Calculated properties

r2SCAN+U predicts that the (10-11) surface of BaMg2V2O8 [P-3] has a γ_surf of 0.47 J/m².

DFT (r2SCAN) predicts that the (001) surface of LaCoN3 [C2/m] (no spin) has a γ_surf of 0.49 J/m².

r2SCAN+rVV10 predicts that a PdNa₂Br₆(012) slab [P2₁/c, monoclinic] has a γ_surf of 0.26 J/m².

r2SCAN+rVV10 predicts that the (111) surface plane of kyawthuite (BiSbO₄) has a γ_surf of 1.16 J/m².

DFT (r2SCAN) gives the (210) surface of In32BP31 [P-43m] a γ_surf of 0.89 J/m².

DFT (r2SCAN) gives a CdCa₂As₂(201̄) slab [Cm, monoclinic] a γ_surf of 0.77 J/m².

DFT (r2SCAN) gives the (20-1) surface of GePN3 [P21] a γ_surf of 1.52 J/m².

DFT (r2SCAN) predicts that a Ni₂Co₂MgY(031) slab [Imm2, orthorhombic] has a γ_surf of 1.83 J/m².